Calculations on polar orthorhombic (Pca21) ZrO2 with Sn on 6.25% of the cation sites (fully relaxed (zero stress), one Zr30Sn2O64 SQS realization, single ferroelectric domain, Voigt axes 1 ∥ long lattice vector and 3 ∥ P counted from fluorite) with LDA (remark: not checked against measurements) yield an elastic constant C11 of 380 GPa, an elastic constant C22 of 388 GPa, an elastic constant C33 of 369 GPa, an elastic constant C23 of 129 GPa, an elastic constant C13 of 116 GPa and an elastic constant C12 of 156 GPa.
Calculations on wurtzite AlN alloyed with Ca and Ti at 8.33% and 8.33% of the cation sites, respectively ((0001) film, equibiaxial strain 0%, one SQS realization (Al40Ca4Ti4N48), single polarization domain) with r2SCAN+rVV10 (remark: not checked against measurements) yield an elastic constant C11 of 338 GPa, an elastic constant C12 of 141 GPa, an elastic constant C13 of 118 GPa, an elastic constant C33 of 298 GPa and an elastic constant C44 of 103 GPa.
With r2SCAN+rVV10, we obtain for polar orthorhombic HfO2 (space group 29) with cation-site Mg at 3.12% and compensating O vacancies on 1.56% of the O sublattice ((111)-oriented film, ε = -3% (biaxial), one Hf31MgO63 special quasirandom structure, monodomain, x1 along the long cell axis, x3 along P referenced to fluorite) (remark: not checked against measurements) an elastic constant C11 of 459 GPa, an elastic constant C22 of 428 GPa, an elastic constant C33 of 407 GPa, an elastic constant C23 of 147 GPa, an elastic constant C13 of 151 GPa and an elastic constant C12 of 194 GPa.
Calculations on wurtzite Al0.83Sc0.17N containing 4.17 at.% lutetium relative to total cations (no applied stress, one SQS realization with cell contents Al38Sc8Lu2N48, uniformly poled (one domain)) with HSE06 (remark: not checked against measurements) yield an elastic constant C11 of 337 GPa, an elastic constant C12 of 144 GPa, an elastic constant C13 of 127 GPa, an elastic constant C33 of 271 GPa and an elastic constant C44 of 105 GPa.
With r2SCAN+rVV10, we obtain for wurtzite Al0.67Sc0.33N with Si on 8.33% of the cation sites and C on 8.33% of the anion sites (stress-free, one quasi-random Al28Sc16Si4C4N44 cell, single domain) (remark: not checked against measurements) an elastic constant C11 of 316 GPa, an elastic constant C12 of 157 GPa, an elastic constant C13 of 132 GPa, an elastic constant C33 of 212 GPa and an elastic constant C44 of 108 GPa.
Calculations on wurtzite GaN containing 33.3 at.% gadolinium relative to total cations (no applied stress, one SQS realization with cell contents Ga32Gd16N48, uniformly poled (one domain)) with HSE06 (remark: not checked against measurements) yield an elastic constant C11 of 230 GPa, an elastic constant C12 of 119 GPa, an elastic constant C13 of 113 GPa, an elastic constant C33 of 223 GPa and an elastic constant C44 of 61 GPa.
With r2SCAN, we obtain for wurtzite GaN with Mg on 4.17% of the cation sites and Ge on 4.17% of the cation sites (stress-free, one quasi-random Ga44Mg2Ge2N48 cell, single domain) (remark: not checked against measurements) an elastic constant C11 of 354 GPa, an elastic constant C12 of 130 GPa, an elastic constant C13 of 94 GPa, an elastic constant C33 of 387 GPa and an elastic constant C44 of 96 GPa.
Calculations on polar o-HfO2 co-doped on the cation sublattice with Al (6.25%) and Nb (6.25%) ((001)-oriented film, ε = -2% (biaxial), one Hf28Al2Nb2O64 special quasirandom structure, monodomain, x1 along the long cell axis, x3 along P referenced to fluorite) with LDA (remark: not checked against measurements) yield an elastic constant C11 of 468 GPa, an elastic constant C22 of 415 GPa, an elastic constant C33 of 425 GPa, an elastic constant C23 of 159 GPa, an elastic constant C13 of 146 GPa and an elastic constant C12 of 206 GPa.
Calculations on wurtzite Al0.67Sc0.33N containing 25 at.% gallium relative to total cations (no applied stress, one SQS realization with cell contents Al20Sc16Ga12N48, uniformly poled (one domain)) with PBEsol (remark: not checked against measurements) yield an elastic constant C11 of 287 GPa, an elastic constant C12 of 144 GPa, an elastic constant C13 of 127 GPa, an elastic constant C33 of 203 GPa and an elastic constant C44 of 86 GPa.
With r2SCAN, we obtain for wurtzite Al0.67Sc0.33N co-doped with Si on 2.08% of cation sites and C on 2.08% of anion sites (no applied stress, one SQS realization with cell contents Al31Sc16SiCN47, uniformly poled (one domain)) (remark: not checked against measurements) an elastic constant C11 of 313 GPa, an elastic constant C12 of 149 GPa, an elastic constant C13 of 131 GPa, an elastic constant C33 of 214 GPa and an elastic constant C44 of 104 GPa.
Calculations on polar orthorhombic ZrO2 (space group 29) with cation-site Sm at 6.25% and compensating O vacancies on 1.56% of the O sublattice (fully relaxed (zero stress), one Zr30Sm2O63 SQS realization, single ferroelectric domain, Voigt axes 1 ∥ long lattice vector and 3 ∥ P counted from fluorite) with r2SCAN+rVV10 (remark: not checked against measurements) yield an elastic constant C11 of 351 GPa, an elastic constant C22 of 364 GPa, an elastic constant C33 of 358 GPa, an elastic constant C23 of 120 GPa, an elastic constant C13 of 109 GPa and an elastic constant C12 of 140 GPa.
With r2SCAN, we obtain for polar orthorhombic ZrO2 (space group 29) with cation-site Ga at 6.25% and compensating O vacancies on 1.56% of the O sublattice ((001)-oriented film, ε = +2% (biaxial), one Zr30Ga2O63 special quasirandom structure, monodomain, x1 along the long cell axis, x3 along P referenced to fluorite) (remark: not checked against measurements; the polar phase is strongly distorted) an elastic constant C11 of 198 GPa, an elastic constant C22 of 342 GPa, an elastic constant C33 of 351 GPa, an elastic constant C23 of 113 GPa, an elastic constant C13 of 65 GPa and an elastic constant C12 of 56 GPa.
Calculations on wurtzite GaN containing 25 at.% gadolinium relative to total cations (no applied stress, one SQS realization with cell contents Ga36Gd12N48, uniformly poled (one domain)) with HSE06 (remark: not checked against measurements) yield an elastic constant C11 of 257 GPa, an elastic constant C12 of 123 GPa, an elastic constant C13 of 111 GPa, an elastic constant C33 of 254 GPa and an elastic constant C44 of 70 GPa.
Calculations on wurtzite AlN alloyed with Ca and Si at 16.7% and 16.7% of the cation sites, respectively ((0001) film, equibiaxial strain -3%, one SQS realization (Al32Ca8Si8N48), single polarization domain) with LDA (remark: not checked against measurements) yield an elastic constant C11 of 339 GPa, an elastic constant C12 of 159 GPa, an elastic constant C13 of 113 GPa, an elastic constant C33 of 350 GPa and an elastic constant C44 of 74 GPa.
With r2SCAN+rVV10, we obtain for polar orthorhombic (Pca21) Hf0.5Zr0.5O2 with Er on 6.25% of the cation sites and compensating vacancies on 1.56% of the O sites ((111) film at -2% biaxial strain, one quasi-random Hf15Zr15Er2O63 cell, single domain, axis 1 the long one and 3 along the polarization as counted from fluorite) (remark: not checked against measurements) an elastic constant C11 of 416 GPa, an elastic constant C22 of 402 GPa, an elastic constant C33 of 390 GPa, an elastic constant C23 of 138 GPa, an elastic constant C13 of 142 GPa and an elastic constant C12 of 180 GPa.
With r2SCAN, we obtain for wurtzite GaN with Mg on 8.33% of the cation sites and Hf on 8.33% of the cation sites ((0001) film at 0% biaxial strain, one quasi-random Ga40Mg4Hf4N48 cell, single domain) (remark: not checked against measurements) an elastic constant C11 of 321 GPa, an elastic constant C12 of 132 GPa, an elastic constant C13 of 103 GPa, an elastic constant C33 of 320 GPa and an elastic constant C44 of 87 GPa.